Calculated properties

Calculations on CaZnAs [C2/m, No. 12] with LDA yield an electron effective mass of 0.34 electron masses. Calculations on a (001) thin film of RuFeIr3 (approximately 10 Å thick, indexed in the unit cell of the ordered structure) with PBEsol yield a lattice constant a of 2.694 Å, a lattice constant b of 9.740 Å, a mean distance to the nearest neighbour of 2.580 Å and a height between the outermost atoms of 8.224 Å. With r2SCAN, we obtain for calcium-site rhodium (Rh_{Ca}) in brownmillerite Ca2Al2O5 (1 out of 8) a calculated widest gap near the Fermi level of 1.977 eV and a calculated gap between filled and empty levels of 1.977 eV. Calculations on YC2 [C2/m] with BLYP yield a density of states within about 0.4 eV of the Fermi level of 0.128 states/eV per atom.